DFT results

Cd_In-P_In in InP (charge state +1, Cs symmetry) was studied in RPBE at r²SCAN's lattice (remark: further local modes may be missing), where its mean distance from P to 4 P neighbours (for the defect's P, 64-site cell, one k-point) equals 2.261 Å.